Computed values

rutile SnO2 [P42/mnm], missing O atom, charge 0, atom: Sn with 5 O at 2.06 to 2.07 Å, 2.0 Å from the defect by HSE06 ΔSCF on r2SCAN geometries (remark: such values missed their lab check, which had only other elements; less sure, as charge may have moved towards the hole) → core-level Sn 3d binding-energy shift (relative to the perfect crystal) -0.25 eV
monoclinic ZnGaInO4 [P2/m], missing O atom paired with Sn replacing Ga, Ga and Zn ordered in rows, charge +1, on the O site with 2 Ga at 1.88 to 2.15 Å and 2 Zn at 1.97 Å, atom: Sn with 4 O at 2.07 to 2.25 Å, part of the defect by HSE06 ΔSCF on r2SCAN geometries (remark: such values missed their lab check, which had only other elements) → core-level Sn 3d binding-energy shift (relative to Sn on Ga's site at charge +1) -0.86 eV
diamond-cubic Ge [Fd-3m], Sn on Ge's site next to a vacancy of Ge, at the measured lattice, charge -2, atom: Sn with 6 Ge at 2.84 to 2.85 Å, part of the defect by HSE06 ΔSCF on r2SCAN geometries (remark: such values missed their lab check, which had only other elements; one k-point can split like atoms by about 0.3 eV) → core-level Sn 3d binding-energy shift (relative to Sn on Ge's site at charge 0) -0.23 eV
wurtzite ZnO [P63mc], S on O's site next to Sn on Zn's site, charge +2, atom: Sn with 4 O at 2.00 to 2.15 Å and 1 S at 2.41 Å, part of the defect by HSE06 ΔSCF on r2SCAN geometries (remark: such values missed their lab check, which had only other elements) → core-level Sn 3d binding-energy shift (relative to Sn on Zn's site at charge +2) -0.60 eV
cubic diamond (C), Sn substitutional paired with an O substitutional, charge -2, atom: Sn with 1 O at 1.82 Å and 7 C at 1.93 to 2.55 Å, part of the defect by HSE06 ΔSCF on r2SCAN geometries (remark: such values missed their lab check, which had only other elements) → core-level Sn 3d binding-energy shift (relative to Sn on C's site at charge 0) -2.48 eV
diamond cubic Si, Si self-interstitial paired with a Sn substitutional, charge +2, atom: Sn with 5 Si at 2.52 to 2.84 Å, part of the defect by HSE06 ΔSCF on r2SCAN geometries (remark: such values missed their lab check, which had only other elements; one k-point can split like atoms by about 0.3 eV) → core-level Sn 3d binding-energy shift (relative to Sn on Si's site at charge 0) 0.91 eV
monoclinic HfO2 [P21/c], F at an interstitial site paired with Sn replacing Hf, charge -1, atom: Sn with 7 O at 2.01 to 2.43 Å, part of the defect by r2SCAN ΔSCF (remark: such values missed their lab check, which had only other elements) → core-level Sn 3d binding-energy shift (relative to Sn on Hf's site at charge 0) -0.29 eV, initial-state part of the Sn 3d shift (relative to Sn on Hf's site at charge 0) -0.31 eV, final-state (screening) part of the Sn 3d shift (relative to Sn on Hf's site at charge 0) 0.02 eV
α-quartz SiO2 [P3221], Sn replacing Si paired with B replacing Si, charge -1, atom: Sn with 4 O at 1.89 to 1.95 Å, part of the defect by PBEsol ΔSCF on r2SCAN geometries (remark: such values missed their lab check, which had only other elements) → core-level Sn 3d binding-energy shift (relative to Sn on Si's site at charge 0) -1.17 eV